Computed values

r²SCAN gives the 99Ru Mössbauer spectrum of RuPd (space group P4/nmm) an isomer shift (IS) at the Ru site relative to Ru metal of -0.02 mm/s, an electric quadrupole interaction parameter eQV_zz for ruthenium of 0.06 mm/s, a principal EFG component Vzz at the Ru site of 0.78 ×10²¹ V/m² and an EFG asymmetry (Ru) of 0.00.
r²SCAN predicts that GeTa(PO4)3 (space group R3c) has a basal-plane hole effective mass of 2.6 m_0 and a c-axis hole effective mass of 5.7 m_0.
r²SCAN+U gives manganese chromium oxide (Mn2CrO4) (space group C2/c) a ΔEf of -2.19 eV per atom.
r²SCAN predicts that BaCa2Zn (space group I4/mmm) has a reflectivity (450 nm) of 49 %, a reflectivity (550 nm) of 64 %, a reflectivity (633 nm) of 71 % and a reflectivity (650 nm) of 72 %.
r²SCAN gives iron platinum antimonide (FePtSb4) (space group P2/m) a Drude plasma energy ħΩ_p of 2.83 eV, a root-mean-square Fermi velocity of 5.47 ×10⁵ m/s, a λ × ρ0 of 35.4 ×10⁻¹⁶ Ω m², a smallest principal plasma frequency of 1.57 eV, a plasma frequency along the direction where it is highest of 4.24 eV and a ρλ product along the best axis of 16.1 ×10⁻¹⁶ Ω m².
r²SCAN gives Ge13 P1 Pd1 Si17 (space group P1) an average QTAIM atomic volume of Pd of 23.9 Å3, an average QTAIM atomic volume of Ge of 22.5 Å3, an average QTAIM atomic volume of Si of 19.6 Å3 and an average QTAIM atomic volume of P of 23.5 Å3.
r²SCAN predicts that the Sc-Mg-Pd compound Sc2MgPd3 (space group P-3m1) has a reflectivity (450 nm) of 32 %, a reflectivity (550 nm) of 42 %, a reflectivity (633 nm) of 57 % and a reflectivity (650 nm) of 65 %.
r²SCAN gives the La-Pt-Cu-Zn compound La2Pt3CuZn4 (space group P-4m2) a real relative permittivity (n² − k²) at 633 nm of -8.6 and an absorptive part ε2 of the complex permittivity for 633 nm light of 12.
r²SCAN+rVV10 shifted to the HSE06 gap predicts that Cl4 Cs2 Ge1 I2 (space group I4/mmm) has a calculated onset–gap separation (E_onset − E_gap) of 0.45 eV, an E_onset (direct absorption, α = 10/μm) of 2.69 eV, a direct absorption coefficient at 589 nm of 1.7 per μm and a photovoltaic efficiency limit of a 0.5 μm film from direct optical transitions of 18.3 %.
r²SCAN gives Cu2 In1 S2 Se1 (space group Cc) a mean Bader charge on copper atoms of 0.58 e, a mean Bader charge on indium atoms of 1.21 e, a mean Bader charge on selenium atoms of -0.73 e and a mean Bader charge on sulfur atoms of -0.82 e.
r²SCAN predicts that B2 CoBe has a partial DOS of Co 3d states at EF per eV and Co atom of 1.53.
r²SCAN predicts that Ba(O2)3 (space group Pbca) has a calculated band gap of 0.00 eV.